We ran HSE06 on r2SCAN geometries on an In atom (neighbours O at 2.09, 2.10, 2.16, 2.16 and 2.19 Å; nearest metal Ga at 3.33 Å; 4.75 Å from the defect) at an O vacancy (charge +1; the missing O was bonded to 1 In and 2 Ga; nearest metals Ga at 1.8 Å, Ga at 1.9 Å, In at 2.0 Å, Ga at 3.0 Å and Ga at 3.3 Å) in amorphous ternary oxide containing indium and gallium in a mole ratio of 1 to 2 (remark: not checked against measurements; a learned potential made the glass; this method's Ga and In couplings were 30 to 70% too small in two measured radicals; the isotropic part lacks core polarization; this form is never the stable one in HSE06) and found that its isotropic hyperfine parameter a for In-115 is 65.5 MHz, its ¹¹⁵In hyperfine interaction along the principal axis of weakest coupling is 64.1 MHz, its middle eigenvalue of the In-115 hyperfine matrix (ordered by magnitude) is 64.4 MHz and its largest-magnitude principal value of the ¹¹⁵In hyperfine tensor is 68.1 MHz.
We ran LAK on r2SCAN geometries on an In atom (neighbours O at 2.14, 2.14, 2.15, 2.19, 2.23 and 2.48 Å; nearest metal Ga at 3.09 Å; 3.83 Å from the defect) at an O vacancy holding one H (charge 0; as H on metal; the missing O was bonded to 2 Ga and 1 Zn; nearest metals Zn at 1.7 Å, Ga at 1.7 Å, Ga at 2.7 Å, Ga at 3.6 Å and In at 3.8 Å) in low-density a-InGaZnO4 model with ρ = 4.75 g·cm⁻³ (remark: not checked against measurements; a learned potential made the glass; it may ionize in a larger cell; the isotropic part lacks core polarization; this form is never the stable one in HSE06) and found that its isotropic hyperfine parameter a for In-115 is 144 MHz, its ¹¹⁵In hyperfine interaction along the principal axis of weakest coupling is 141 MHz, its middle eigenvalue of the In-115 hyperfine matrix (ordered by magnitude) is 141 MHz and its largest-magnitude principal value of the ¹¹⁵In hyperfine tensor is 150 MHz.
We ran LAK on r2SCAN geometries on an In atom (neighbours O at 2.14, 2.14, 2.19, 2.19, 2.25 and 2.29 Å; nearest metal Ga at 3.20 Å; 4.66 Å from the defect) at an O vacancy (charge +1; the missing O was bonded to 1 In and 2 Ga; nearest metals Ga at 1.8 Å, Ga at 2.1 Å, In at 2.6 Å, Ga at 3.3 Å and Zn at 3.6 Å) in In-Ga-Zn oxide (amorphous, 3:2:1 metal atomic ratio) (remark: not checked against measurements; a learned potential made the glass; it may ionize in a larger cell; the isotropic part lacks core polarization; this form is never the stable one in HSE06) and found that its isotropic hyperfine parameter a for In-115 is 102 MHz, its ¹¹⁵In hyperfine interaction along the principal axis of weakest coupling is 100 MHz, its middle eigenvalue of the In-115 hyperfine matrix (ordered by magnitude) is 101 MHz and its largest-magnitude principal value of the ¹¹⁵In hyperfine tensor is 106 MHz.
We ran HSE06 on r2SCAN geometries on an In atom (neighbours O at 2.10, 2.10, 2.10 and 2.26 Å; nearest metal Zn at 2.89 Å; 1.81 Å from the defect) with the most spin in its sphere at an O vacancy (charge +1; the missing O was bonded to 1 In and 3 Zn; nearest metals Zn at 1.7 Å, In at 1.8 Å, Zn at 2.2 Å, Zn at 2.7 Å and In at 3.2 Å) in amorphous ternary oxide containing indium and zinc in a mole ratio of 1 to 2 (remark: not checked against measurements; a learned potential made the glass; it may ionize in a larger cell; this method's Ga and In couplings were 30 to 70% too small in two measured radicals; the isotropic part lacks core polarization; this form is never the stable one in HSE06) and found that its isotropic hyperfine parameter a for In-115 is 2155 MHz, its ¹¹⁵In hyperfine interaction along the principal axis of weakest coupling is 2100 MHz, its middle eigenvalue of the In-115 hyperfine matrix (ordered by magnitude) is 2103 MHz and its largest-magnitude principal value of the ¹¹⁵In hyperfine tensor is 2261 MHz.
When an In atom (neighbours O at 2.08, 2.15, 2.16 and 2.18 Å; nearest metal In at 2.99 Å; 2.9 Å from the defect) with the most spin in its sphere at an O vacancy holding one H (charge 0; as H on metal; the missing O was bonded to 4 In; nearest metals In at 1.9 Å, In at 2.3 Å, Zn at 2.6 Å, In at 2.8 Å and In at 2.9 Å) in In-Ga-Zn oxide (amorphous, 10:1:1 metal atomic ratio) is calculated with r²SCAN (remark: not checked against measurements; a learned potential made the glass; it may ionize in a larger cell; this method's Ga and In couplings were 30 to 70% too small in two measured radicals; the isotropic part lacks core polarization; this form is never the stable one in HSE06), the isotropic hyperfine parameter a for In-115 is 2779 MHz, the ¹¹⁵In hyperfine interaction along the principal axis of weakest coupling is 2699 MHz, the middle eigenvalue of the In-115 hyperfine matrix (ordered by magnitude) is 2702 MHz and the largest-magnitude principal value of the ¹¹⁵In hyperfine tensor is 2937 MHz.
When an In atom (neighbours O at 2.12, 2.14, 2.22, 2.24, 2.31 and 2.44 Å; nearest metal In at 3.10 Å; 4.93 Å from the defect) at an O vacancy (charge +1; the missing O was bonded to 1 In and 2 Ga; nearest metals Ga at 1.7 Å, Ga at 1.7 Å, In at 2.6 Å, In at 3.6 Å and In at 3.9 Å) in amorphous ternary oxide containing indium and gallium in a mole ratio of 1 to 1 is calculated with HSE06 on r2SCAN geometries (remark: not checked against measurements; a learned potential made the glass; this method's Ga and In couplings were 30 to 70% too small in two measured radicals; the isotropic part lacks core polarization; this form is never the stable one in HSE06), the isotropic hyperfine parameter a for In-115 is 127 MHz, the ¹¹⁵In hyperfine interaction along the principal axis of weakest coupling is 125 MHz, the middle eigenvalue of the In-115 hyperfine matrix (ordered by magnitude) is 125 MHz and the largest-magnitude principal value of the ¹¹⁵In hyperfine tensor is 132 MHz.
We ran HSE06 on r2SCAN geometries on an In atom (neighbours O at 2.06, 2.09, 2.13, 2.15 and 2.18 Å; nearest metal Ga at 2.88 Å; 4.7 Å from the defect) at an O vacancy holding one H (charge 0; as H on metal; the missing O was bonded to 2 In and 1 Ga; nearest metals In at 1.9 Å, In at 2.0 Å, Ga at 2.7 Å, In at 3.4 Å and In at 3.6 Å) in amorphous ternary oxide containing indium and gallium in a mole ratio of 2 to 1 (remark: not checked against measurements; a learned potential made the glass; it may ionize in a larger cell; this method's Ga and In couplings were 30 to 70% too small in two measured radicals; the isotropic part lacks core polarization; this form is never the stable one in HSE06) and found that its isotropic hyperfine parameter a for In-115 is 126 MHz, its ¹¹⁵In hyperfine interaction along the principal axis of weakest coupling is 125 MHz, its middle eigenvalue of the In-115 hyperfine matrix (ordered by magnitude) is 125 MHz and its largest-magnitude principal value of the ¹¹⁵In hyperfine tensor is 128 MHz.
When an In atom (neighbours O at 2.11, 2.15, 2.16 and 2.22 Å; nearest metal In at 3.02 Å; 3.68 Å from the defect) with the most spin in its sphere at an O vacancy holding one H (charge 0; as H on metal; the missing O was bonded to 3 In and 1 Zn; nearest metals In at 2.0 Å, In at 2.1 Å, Zn at 2.4 Å, Zn at 3.2 Å and Zn at 3.2 Å) in In-Ga-Zn oxide (amorphous, 2:1:3 metal atomic ratio) is calculated with LAK on r2SCAN geometries (remark: not checked against measurements; a learned potential made the glass; it may ionize in a larger cell; the isotropic part lacks core polarization; this form is never the stable one in HSE06), the isotropic hyperfine parameter a for In-115 is 2888 MHz, the ¹¹⁵In hyperfine interaction along the principal axis of weakest coupling is 2828 MHz, the middle eigenvalue of the In-115 hyperfine matrix (ordered by magnitude) is 2830 MHz and the largest-magnitude principal value of the ¹¹⁵In hyperfine tensor is 3004 MHz.
When an In atom (neighbours O at 2.05, 2.08, 2.14 and 2.28 Å; nearest metal Ga at 2.87 Å; 5.02 Å from the defect) at an O vacancy holding one H (charge 0; as H on metal; the missing O was bonded to 2 Ga and 1 Zn; nearest metals Ga at 1.9 Å, Zn at 1.9 Å, Ga at 2.5 Å, Ga at 3.2 Å and In at 3.4 Å) in In-Ga-Zn oxide (amorphous, 1:3:2 metal atomic ratio) is calculated with HSE06 on r2SCAN geometries (remark: not checked against measurements; a learned potential made the glass; this method's Ga and In couplings were 30 to 70% too small in two measured radicals; the isotropic part lacks core polarization; this form is never the stable one in HSE06), the isotropic hyperfine parameter a for In-115 is 2178 MHz, the ¹¹⁵In hyperfine interaction along the principal axis of weakest coupling is 2119 MHz, the middle eigenvalue of the In-115 hyperfine matrix (ordered by magnitude) is 2125 MHz and the largest-magnitude principal value of the ¹¹⁵In hyperfine tensor is 2289 MHz.
When an In atom (neighbours O at 2.07, 2.12, 2.14, 2.16 and 2.26 Å; nearest metal Zn at 2.99 Å; 2.5 Å from the defect) at an O vacancy holding two H (charge +1; as two H on metals; the missing O was bonded to 2 In and 2 Zn; nearest metals Zn at 2.0 Å, In at 2.0 Å, Zn at 2.2 Å, In at 2.9 Å and Ga at 3.0 Å) in In-Ga-Zn oxide (amorphous, 1:1:4 metal atomic ratio) is calculated with HSE06 on r2SCAN geometries (remark: a learned potential made the glass; the structure isn't a minimum in HSE06; this method's Ga and In couplings were 30 to 70% too small in two measured radicals; the isotropic part lacks core polarization; this form is never the stable one in HSE06), the isotropic hyperfine parameter a for In-115 is -83.6 MHz, the ¹¹⁵In hyperfine interaction along the principal axis of weakest coupling is -80.6 MHz, the middle eigenvalue of the In-115 hyperfine matrix (ordered by magnitude) is -83.5 MHz and the largest-magnitude principal value of the ¹¹⁵In hyperfine tensor is -86.6 MHz.
We ran HSE06 on r2SCAN geometries on an In atom (neighbours O at 2.09, 2.14, 2.17, 2.21 and 2.27 Å; nearest metal Ga at 2.97 Å; 2.28 Å from the defect) with the most spin in its sphere at an O vacancy (charge +1; the missing O was bonded to 2 In, 1 Ga and 1 Zn; nearest metals Zn at 2.1 Å, In at 2.2 Å, In at 2.3 Å, Ga at 2.5 Å and In at 3.3 Å) in In-Ga-Zn oxide (amorphous, 1:2:1 metal atomic ratio) (remark: not checked against measurements; a learned potential made the glass; this method's Ga and In couplings were 30 to 70% too small in two measured radicals; the isotropic part lacks core polarization; this form is never the stable one in HSE06) and found that its isotropic hyperfine parameter a for In-115 is 1623 MHz, its ¹¹⁵In hyperfine interaction along the principal axis of weakest coupling is 1557 MHz, its middle eigenvalue of the In-115 hyperfine matrix (ordered by magnitude) is 1562 MHz and its largest-magnitude principal value of the ¹¹⁵In hyperfine tensor is 1751 MHz.
When an In atom (neighbours O at 2.08, 2.13, 2.15, 2.25 and 2.27 Å; nearest metal Ga at 2.85 Å; 2.31 Å from the defect) at an O vacancy (charge +1; the missing O was bonded to 1 In, 2 Ga and 1 Zn; nearest metals Ga at 1.8 Å, In at 2.3 Å, Zn at 2.7 Å, Ga at 2.8 Å and Zn at 3.2 Å) in In-Ga-Zn oxide (amorphous, 1:4:1 metal atomic ratio) is calculated with LAK on r2SCAN geometries (remark: not checked against measurements; a learned potential made the glass; the isotropic part lacks core polarization; this form is never the stable one in HSE06), the isotropic hyperfine parameter a for In-115 is 907 MHz, the ¹¹⁵In hyperfine interaction along the principal axis of weakest coupling is 869 MHz, the middle eigenvalue of the In-115 hyperfine matrix (ordered by magnitude) is 872 MHz and the largest-magnitude principal value of the ¹¹⁵In hyperfine tensor is 980 MHz.
We ran r²SCAN on an In atom (neighbours O at 2.08, 2.08, 2.09, 2.17 and 2.19 Å; nearest metal Ga at 3.23 Å; 5.86 Å from the defect) at an O vacancy holding one H (charge 0; as H on metal; the missing O was bonded to 1 In and 2 Ga; nearest metals Ga at 1.8 Å, In at 2.1 Å, Ga at 2.7 Å, Ga at 3.5 Å and Ga at 3.6 Å) in amorphous ternary oxide containing indium and gallium in a mole ratio of 1 to 5 (remark: not checked against measurements; a learned potential made the glass; it may ionize in a larger cell; this method's Ga and In couplings were 30 to 70% too small in two measured radicals; the isotropic part lacks core polarization; this form is never the stable one in HSE06) and found that its isotropic hyperfine parameter a for In-115 is 207 MHz, its ¹¹⁵In hyperfine interaction along the principal axis of weakest coupling is 206 MHz, its middle eigenvalue of the In-115 hyperfine matrix (ordered by magnitude) is 206 MHz and its largest-magnitude principal value of the ¹¹⁵In hyperfine tensor is 209 MHz.
We ran r²SCAN on an In atom (neighbours O at 2.05, 2.07, 2.10, 2.10 and 2.34 Å; nearest metal Ga at 3.12 Å; 5.44 Å from the defect) at an O vacancy (charge +1; the missing O was bonded to 3 In and 1 Zn; nearest metals Zn at 1.9 Å, In at 2.0 Å, In at 2.4 Å, In at 2.7 Å and Zn at 3.5 Å) in amorphous In-Ga-Zn oxide (In:Ga:Zn = 2:1:1) (remark: not checked against measurements; a learned potential made the glass; this method's Ga and In couplings were 30 to 70% too small in two measured radicals; the isotropic part lacks core polarization; this form is never the stable one in HSE06) and found that its isotropic hyperfine parameter a for In-115 is 48.2 MHz, its ¹¹⁵In hyperfine interaction along the principal axis of weakest coupling is 46.5 MHz, its middle eigenvalue of the In-115 hyperfine matrix (ordered by magnitude) is 46.7 MHz and its largest-magnitude principal value of the ¹¹⁵In hyperfine tensor is 51.4 MHz.
When an In atom (neighbours O at 2.09, 2.16, 2.19 and 2.32 Å; nearest metal Zn at 3.16 Å; 2.14 Å from the defect) with the most spin in its sphere at an O vacancy (charge +1; the missing O was bonded to 1 In and 3 Zn; nearest metals In at 2.1 Å, Zn at 2.2 Å, Zn at 2.5 Å, Zn at 2.7 Å and Zn at 3.3 Å) in In-Ga-Zn oxide (amorphous, 3:1:1 metal atomic ratio) is calculated with HSE06 on r2SCAN geometries (remark: not checked against measurements; a learned potential made the glass; it may ionize in a larger cell; this method's Ga and In couplings were 30 to 70% too small in two measured radicals; the isotropic part lacks core polarization; this form is never the stable one in HSE06), the isotropic hyperfine parameter a for In-115 is 4310 MHz, the ¹¹⁵In hyperfine interaction along the principal axis of weakest coupling is 4255 MHz, the middle eigenvalue of the In-115 hyperfine matrix (ordered by magnitude) is 4261 MHz and the largest-magnitude principal value of the ¹¹⁵In hyperfine tensor is 4414 MHz.
We ran r²SCAN on an In atom (neighbours O at 2.10, 2.16, 2.18, 2.19, 2.20 and 2.34 Å; nearest metal Zn at 3.11 Å; 3.91 Å from the defect) at interstitial H (charge 0; as H on metal; nearest metals Zn at 1.7 Å, In at 1.8 Å, Zn at 2.7 Å, Ga at 3.3 Å and In at 3.4 Å) in amorphous In-Ga-Zn oxide (In:Ga:Zn = 1:1:2) (remark: a learned potential made the glass; the structure isn't a minimum in HSE06; this method's Ga and In couplings were 30 to 70% too small in two measured radicals; the isotropic part lacks core polarization; this form is never the stable one in HSE06) and found that its isotropic hyperfine parameter a for In-115 is -118 MHz, its ¹¹⁵In hyperfine interaction along the principal axis of weakest coupling is -115 MHz, its middle eigenvalue of the In-115 hyperfine matrix (ordered by magnitude) is -118 MHz and its largest-magnitude principal value of the ¹¹⁵In hyperfine tensor is -120 MHz.
We ran r²SCAN on an In atom (neighbours O at 2.08, 2.12, 2.24, 2.26, 2.27 and 2.35 Å; nearest metal In at 2.89 Å; 5.55 Å from the defect) at an O vacancy holding one H (charge 0; as H on metal; the missing O was bonded to 2 In and 1 Zn; nearest metals In at 1.8 Å, Zn at 2.0 Å, In at 2.2 Å, In at 3.5 Å and Ga at 3.5 Å) in In-Ga-Zn oxide (amorphous, 4:2:3 metal atomic ratio) (remark: not checked against measurements; a learned potential made the glass; it may ionize in a larger cell; this method's Ga and In couplings were 30 to 70% too small in two measured radicals; the isotropic part lacks core polarization; this form is never the stable one in HSE06) and found that its isotropic hyperfine parameter a for In-115 is 68.4 MHz, its ¹¹⁵In hyperfine interaction along the principal axis of weakest coupling is 65.8 MHz, its middle eigenvalue of the In-115 hyperfine matrix (ordered by magnitude) is 66.3 MHz and its largest-magnitude principal value of the ¹¹⁵In hyperfine tensor is 73.1 MHz.
We ran r²SCAN on the metal with the most spin at an O vacancy (charge +1) in In-Ga-Zn oxide (amorphous, 5:1:6 metal atomic ratio) (remark: not checked against measurements; a learned potential made the glass; this method's Ga and In couplings were 30 to 70% too small in two measured radicals; the isotropic part lacks core polarization; such forms are almost never the stable ones; most sites may ionize in a larger cell) and found that its isotropic ¹¹⁵In hyperfine coupling (mean over 10 sites where that is In) is 2689 MHz, its ¹¹⁵In contact hyperfine constant (min over sites where that atom is In, N = 10) is 1313 MHz, its ¹¹⁵In isotropic hyperfine constant A_iso (highest of the 10 sites at which that atom is In) is 4551 MHz, its scatter (1σ) of the isotropic ¹¹⁵In hyperfine coupling (over 10 sites where that is In) is 1019 MHz, its isotropic ¹¹⁵In hyperfine coupling (mean over the 3 sites where it's bonded to 3 O) is 3703 MHz and its isotropic ¹¹⁵In hyperfine coupling (mean over the 6 sites where it's bonded to 4 O) is 2148 MHz.
When an In atom (neighbours O at 2.12, 2.12, 2.16, 2.17 and 2.19 Å; nearest metal Zn at 2.99 Å; 4.8 Å from the defect) at an O vacancy (charge +1; the missing O was bonded to 3 In and 1 Zn; nearest metals Zn at 1.8 Å, In at 2.1 Å, In at 2.1 Å, In at 2.9 Å and In at 3.1 Å) in amorphous ternary oxide containing indium and zinc in a mole ratio of 1 to 1 is calculated with HSE06 on r2SCAN geometries (remark: not checked against measurements; a learned potential made the glass; it may ionize in a larger cell; this method's Ga and In couplings were 30 to 70% too small in two measured radicals; the isotropic part lacks core polarization; this form is never the stable one in HSE06), the isotropic hyperfine parameter a for In-115 is 68.4 MHz, the ¹¹⁵In hyperfine interaction along the principal axis of weakest coupling is 67.2 MHz, the middle eigenvalue of the In-115 hyperfine matrix (ordered by magnitude) is 67.4 MHz and the largest-magnitude principal value of the ¹¹⁵In hyperfine tensor is 70.7 MHz.
We ran r²SCAN on an In atom (neighbours O at 2.07, 2.08, 2.11, 2.14 and 2.19 Å; nearest metal Ga at 3.14 Å; 5.97 Å from the defect) at an O vacancy holding one H (charge 0; as H on metal; the missing O was bonded to 1 In and 2 Ga; nearest metals In at 2.0 Å, Zn at 2.2 Å, In at 3.1 Å, Ga at 3.2 Å and Ga at 3.2 Å) in In-Ga-Zn oxide (amorphous, 2:3:1 metal atomic ratio) (remark: not checked against measurements; a learned potential made the glass; this method's Ga and In couplings were 30 to 70% too small in two measured radicals; the isotropic part lacks core polarization; this form is never the stable one in HSE06) and found that its isotropic hyperfine parameter a for In-115 is 44.5 MHz, its ¹¹⁵In hyperfine interaction along the principal axis of weakest coupling is 43.4 MHz, its middle eigenvalue of the In-115 hyperfine matrix (ordered by magnitude) is 44.3 MHz and its largest-magnitude principal value of the ¹¹⁵In hyperfine tensor is 45.7 MHz.
We ran r²SCAN on an In atom (neighbours O at 2.05, 2.09, 2.12, 2.32, 2.38 and 2.48 Å; nearest metal Zn at 3.13 Å; 4.02 Å from the defect) at an O vacancy (charge +1; the missing O was bonded to 1 In, 1 Ga and 2 Zn; nearest metals Ga at 1.8 Å, In at 2.0 Å, Zn at 2.6 Å, Zn at 2.8 Å and Zn at 2.9 Å) in In-Ga-Zn oxide (amorphous, 3:1:2 metal atomic ratio) (remark: not checked against measurements; a learned potential made the glass; the structure isn't a minimum in HSE06; this method's Ga and In couplings were 30 to 70% too small in two measured radicals; the isotropic part lacks core polarization; this form is never the stable one in HSE06) and found that its isotropic hyperfine parameter a for In-115 is 73.8 MHz, its ¹¹⁵In hyperfine interaction along the principal axis of weakest coupling is 68.6 MHz, its middle eigenvalue of the In-115 hyperfine matrix (ordered by magnitude) is 70.2 MHz and its largest-magnitude principal value of the ¹¹⁵In hyperfine tensor is 82.6 MHz.
When an In atom (neighbours O at 2.10, 2.12, 2.15, 2.24 and 2.32 Å; nearest metal Zn at 2.99 Å; 3.68 Å from the defect) at interstitial H (charge 0; as H on metal; nearest metals Zn at 1.7 Å, Zn at 1.8 Å, In at 2.9 Å, In at 3.3 Å and In at 3.5 Å) in In-Ga-Zn oxide (amorphous, 2:1:2 metal atomic ratio) is calculated with LAK on r2SCAN geometries (remark: a learned potential made the glass; the structure isn't a minimum in HSE06; the isotropic part lacks core polarization; this form is never the stable one in HSE06), the isotropic hyperfine parameter a for In-115 is -43.7 MHz, the ¹¹⁵In hyperfine interaction along the principal axis of weakest coupling is -42.9 MHz, the middle eigenvalue of the In-115 hyperfine matrix (ordered by magnitude) is -43.6 MHz and the largest-magnitude principal value of the ¹¹⁵In hyperfine tensor is -44.5 MHz.
When an In atom (neighbours O at 2.07, 2.16, 2.19, 2.21 and 2.24 Å; nearest metal Zn at 2.93 Å; 2.05 Å from the defect) at an O vacancy (charge +1; the missing O was bonded to 1 In and 3 Zn; nearest metals Zn at 1.6 Å, In at 2.1 Å, Zn at 2.1 Å, Zn at 2.5 Å and Zn at 3.1 Å) in amorphous ternary oxide containing indium and zinc in a mole ratio of 1 to 3 is calculated with HSE06 on r2SCAN geometries (remark: not checked against measurements; a learned potential made the glass; it may ionize in a larger cell; this method's Ga and In couplings were 30 to 70% too small in two measured radicals; the isotropic part lacks core polarization; this form is never the stable one in HSE06), the isotropic hyperfine parameter a for In-115 is 312 MHz, the ¹¹⁵In hyperfine interaction along the principal axis of weakest coupling is 302 MHz, the middle eigenvalue of the In-115 hyperfine matrix (ordered by magnitude) is 305 MHz and the largest-magnitude principal value of the ¹¹⁵In hyperfine tensor is 329 MHz.
When an In atom (neighbours O at 2.09, 2.10, 2.13, 2.15 and 2.32 Å; nearest metal Zn at 2.90 Å; 4.39 Å from the defect) at interstitial H (charge 0; as H on metal; nearest metals Zn at 1.7 Å, Zn at 2.2 Å, Zn at 2.6 Å, In at 2.6 Å and Zn at 2.6 Å) in amorphous ternary oxide containing indium and zinc in a mole ratio of 1 to 5 is calculated with LAK on r2SCAN geometries (remark: a learned potential made the glass; the isotropic part lacks core polarization; this form is never the stable one in HSE06), the isotropic hyperfine parameter a for In-115 is 55.4 MHz, the ¹¹⁵In hyperfine interaction along the principal axis of weakest coupling is 50.8 MHz, the middle eigenvalue of the In-115 hyperfine matrix (ordered by magnitude) is 51.1 MHz and the largest-magnitude principal value of the ¹¹⁵In hyperfine tensor is 64.3 MHz.